Crystal, Space group, System, Method, Remark, Result, measured
orthorhombic GeSi5, Imm2, "(100) slab, 7.8 Å film with H-terminated surfaces", HSE06, "doubtful: the k-mesh, or the interpolation on it, may be too coarse", ionization potential 5.17 eV, -
trigonal AgGaO2, P3m1, "(11-20) slab, 9.6 Å slab", MACE-MPA-0 (machine-learned potential), "doubtful: the cells may differ in a second way, such as a distortion that only some of them made, so their differences needn't come from the stated change", surface formation energy 0.01 J/m², -
triclinic ordered In0.5Ga0.5P0.5As0.5, P1, "neutral As vacancy (VAs) (site 3 of 3), supercell of 24 atoms", HSE06, doubtful, cell spin magnetic moment 0.500 μB; largest atomic spin magnetic moment 0.061 μB, -
cubic Ba, Im-3m, -, r2SCAN, -, bulk modulus 9 GPa, bulk modulus 10.5 GPa (isothermal)
fcc Cu, -, "Ag at a substitutional site (AgCu), 1 in every 27 substituted", PBEsol, doubtful: the cell may not be fully relaxed, length of lattice vector a 3.582 angstrom; average distance from the dopant site to its 12 nearest neighbors 2.574 angstrom; change in cell volume per atom 1.938 %, -
spinel CdGa2O4, Fd-3m, "neutral Ga vacancy, 28-atom cell", PBEsol, -, cell spin magnetic moment 3 μB; largest atomic spin magnetic moment 0.421 μB, -
trigonal HfZrVN3, P3m1, "F substituting for N (F_{N}) (next to 3 V and 3 Zr), doped with 16.7% fluorine", PBE, doubtful, electronic density of states near the Fermi level (within about 0.4 eV) 0.539 states/eV per atom; cell spin magnetic moment 2.92 μB; largest atomic spin magnetic moment 1.383 μB, -
Zn3GaAlO6, R3m, "Si substituting for Ga, 1 in 4", PBEsol, -, length of lattice vector a 3.144 angstrom; lattice parameter c 41.56 angstrom; average distance from the dopant site to its 5 nearest neighbors 1.737 angstrom; change in cell volume per atom -0.822 %, -
tetragonal ordered SrZr0.5Ti0.5O3, I4/m, "(100) slab, 5.6 Å slab", PET-MAD-S 1.6+D3(BJ) (machine-learned potential), -, surface formation energy 1.32 J/m², -
C40 TaSi2, P6_222, "(0001) slab, 4.4 Å slab", PBE, -, surface formation energy 2.15 J/m², -
orthorhombic ordered PTa0.5Nb0.5O4, Immm, -, PBEsol, -, bulk modulus 275 GPa, -
rhombohedral CaAg4Bi2, R-3m, "(10-10) slab, 7.0 Å slab", PBE, -, ⟨d_NN⟩ 2.865 angstrom; slab thickness between the outermost nuclei 7.655 angstrom; minimum interatomic distance 2.728 angstrom, -
rhombohedral Sc2O3, R-3c, "(0001) slab, 9.6 Å slab", PBE, -, E_vac − E_CBM 3.82 eV, -
monoclinic Ta2Nb4C3, C2/m, -, PET-OMAD-S (machine-learned potential), without LO-TO splitting, ω_max(Γ) 662 cm⁻¹, -
rhombohedral InGaO3, R3c, -, HSE06@PBE, -, computed VBM–CBM gap 3.31 eV, "InGaO3 (β-Ga2O3 type, C2/m): band gap 3.3 eV (approximate)"
Ta2O5, Cmmm, "(010) surface, 12.9 Å film", PBEsol, -, ionization potential 5.62 eV, -
CrB2, -, "(11-20) thin film, t ≈ 7 Å, outermost Cr atoms replaced with Mo", LDA, -, electronic density of states near the Fermi level (within about 0.2 eV) 0.698 states/eV per atom; largest atomic spin magnetic moment 0.017 μB, -
Si4H, -, "isolated sheet, chlorine replacing the outermost hydrogen", SCAN, -, computed smallest direct gap 1.892 eV, -
monoclinic SnSSe, C2/m, "isolated sheet, thickness 1 layer", r²SCAN+D3(BJ), doubtful, electron band mass 0.34 m₀, -
BaCo2As2, I4/mmm, "(101) surface, 11.1 Å film", PW91, -, workfunction 3.64 eV, -
orthorhombic MgSn5O6, Pmm2, -, rVV10, -, harmonic average of the effective mass of holes over crystal directions 1.081 m₀; Voigt–Reuss–Hill shear modulus 19.88 GPa; Hill-averaged Young's modulus 50.05 GPa; polycrystalline Poisson's ratio ν (Hill average) 0.259, -
rocksalt LiF, -, "(110) slab, 4.3 Å slab", PBE, -, E_vac − E_CBM 1.22 eV, "LiF (Fm-3m): electron affinity 1 eV (nanostructure, 15 nm nanocrystalline film on Si(001), not epitaxial, (e)"
cubic PdSbTe, P2_13, "(001) slab, 6.6 Å slab", PBE, -, E_vac − E_CBM 4.61 eV, -
orthorhombic GeSc2SeTe3, Imm2, -, r2SCAN, doubtful: it includes the strain energy of another functional's geometry, ΔH_f -1.02 eV/atom, -
trigonal In3P2As, P3m1, "(11-20) slab, 8.4 Å slab", PBEsol, -, E_vac − E_CBM 4.00 eV, -
tetragonal RhCd2, P4/mmm, "Pd substituting for Rh (PdRh), 25% Pd-doped, under -0.8% (001) epitaxial strain", RPBE, -, electronic density of states near the Fermi level (within about 0.4 eV) 0.311 states/eV per atom, -
monoclinic MgSn2Pb2Se3Te2, Cm, -, PBEsol, doubtful: it includes the strain energy of another functional's geometry, alloy formation enthalpy from the Cm parent compounds MgPb4Se3Te2 and MgSn4Se3Te2 2.391 meV/atom, -
ZrTiSe4, P2/m, "sheet, 4 layers", PBE+D3(BJ), doubtful, electronic density of states near the Fermi level (within about 0.2 eV) 0.189 states/eV per atom, -
monoclinic ordered GaP0.8As0.2, Cm, "(010) slab, 7.8 Å slab", HSE06@PBE, -, ionization potential 5.72 eV, -
tetragonal LaNiSi, I4_1md, "(110) slab, 4.4 Å slab", r2SCAN, -, computed VBM–CBM gap 0.00 eV, "bulk LaNiSi (I41md): band gap 0 eV (a metal, no gap)"
monoclinic Li6SbAsO8, P2, "neutral Li vacancy (VLi) (site 3 of 6), supercell of 32 atoms", PBEsol, -, cell spin magnetic moment 0.999 μB; largest atomic spin magnetic moment 0.165 μB, -
LaGeSi, I-4m2, "(100) surface, 8.6 Å film", PBE, -, ⟨d_NN⟩ 2.668 angstrom; slab thickness between the outermost nuclei 7.258 angstrom; minimum interatomic distance 2.381 angstrom, -